Calculated properties

| Formula | Symmetry | observed | Theory | Bulk modulus [GPa] |
|---|---|---|---|---|
| Ag9Ru10Zr5Sc10Si | I4 | - | GGA-PBEsol | 142 |
| Y4LaSrO8 | Pmn2_1 | - | r²SCAN | 122 |
| TlBiMoO5 | P-1 | - | r²SCAN | 19 |
| Al4Nb4Si4C11 | P3m1 | - | r²SCAN | 229 |
| Hf5AuB8Bi | P3m1 | - | r²SCAN | 168 |
| V2InLi3O8 | P1 | - | r²SCAN | 54 |
| RuSbS | Pbca | - | r²SCAN+rVV10 | 150 |
| TiNbMo | P3m1 | - | GGA-PBEsol | 186 |
| TiSiO4 | I4_1/amd | - | r²SCAN+U | 246 |
| SiO2 | P-1 | SiO2 (amorphous): bulk modulus 38 GPa (293 K) | r²SCAN+rVV10 | 15 |
| Bi6Au11ReSb12Te6 | P-3 | - | r²SCAN | 73 |
| Zn3Li6N4 | P3m1 | - | r²SCAN | 97 |
| W2Ga2Cu3O12 | Pn-3 | - | r²SCAN+U | 223 |
| LuPaO4 | C2/m | - | r²SCAN | 213 |
| Zr3HfLiNaN6 | P3_112 | - | GGA-PBEsol | 180 |
| BaRh8Ga6Bi2 | P4/mmm | - | r²SCAN | 103 |